rock-salt magnesia, (110) face, slab thickness = 8.8 Å by HSE06@PBE => calculated smallest direct gap 3.748 eV; vs observed: bulk MgO (Fm-3m): band gap = 7.8 eV (direct)
monoclinic Ge2Si3 (C2/m, no. 12), As_Ge (next to 1 Ge and 3 Si), 1-in-12 replacement by SevenNet-l3i5 (machine-learned potential) => substitution energy 0.4 eV
vacancy-ordered double perovskite cesium hexachlorostannate(IV), (111) face, slab thickness = 18.6 Å by r²SCAN => mean distance to the nearest neighbour 2.724 Å, distance between the film's outermost nuclei 14.93 Å, shortest distance between two atoms 2.446 Å
Mg6Zn5In (Imm2) by PBE+D3 (remark: doubtful: it includes the strain energy of another functional's geometry) => formation energy 0.0 eV/atom
SnGeSeTe (R3m) by LDA => volume 26 Å³/atom
monoclinic NiAgCu2 (P2_1/m, no. 11) by GGA-PBEsol => density of states within about 0.2 eV of the Fermi level 0.528 states/eV per atom
trigonal In2Ga3AlSb6 (P3m1, no. 156), V_Ga⁰ (site 2 of 3), 36-atom host supercell by GGA-PBE => largest spin moment on one atom 0.070 μB
MgCuSn (F-43m), Cd substituting for Mg, 1 in 8 by LDA => density of states within about 0.4 eV of the Fermi level 0.317 states/eV per atom
LuScFe4O8 (C2/m), neutral Fe vacancy (site 1 of 2), 28-atom cell by GGA-PBEsol (remark: not the ground state) => mean outward shift of the defect site's first shell of neighbours 0.224 Å, largest shift of a host atom 0.391 Å
monoclinic HfPt3Se8 (P2/m, no. 10), isolated sheet, 1-layer-thick film by SevenNet-0 (machine-learned potential) (remark: doubtful: it includes the strain energy of another functional's geometry) => formation energy -0.6 eV/atom
orthorhombic LiAg3Pd2H4 (Amm2, no. 38), (010) face, slab thickness = 4.6 Å by GGA-PBEsol => work function 4.4 eV
rhombohedral Ga4AlP2As3 (R3m, no. 160), (11-20) face, slab thickness = 7.8 Å by AM05 => ionization energy 5.1 eV
hexagonal Cr2SbTe (P-6m2, no. 187), (11-20) face, slab thickness = 8.0 Å by GGA-PBEsol => surface energy 0.9 J/m2
rhombohedral BAlSb2 (R3m, no. 160), (11-20) face, slab thickness = 6.1 Å by GGA-PBE => work function 4.1 eV
tetragonal CaZnO2 (P-4m2, no. 115), Sn_Zn, 1-in-8 replacement by HSE06@PBE => calculated gap between filled and empty levels 1.150 eV
rhombohedral NbVCO (R3m, no. 160) by r²SCAN => volume 10 Å³/atom